Calculated properties

Task: estimate the r²SCAN result for a random alloy of Gd2Ti1.75Sn0.25O7 in Fd-3m, #227.
Answer: mixing energy 2.0 meV/atom, interaction parameter of mixing Ω_mix 0.100 eV per shared site, net magnetic spin moment μ_spin 0.00 Bohr magnetons per atom, calculated density 6.73 g/cc and deviation from Vegard's law, (V − V_Vegard)/V_Vegard 0.0 %

Task: estimate the r²SCAN result for a (210)-oriented defect spinel Zn2Ti3O8 surface (O (out of TiO) termination above O, Zn, TiO3, Ti (out of TiO) and 3 O).
Answer: filled surface-state level above E_v 1.10 eV and average surface stress (f_xx + f_yy)/2 (positive in tension) -0.2 N/m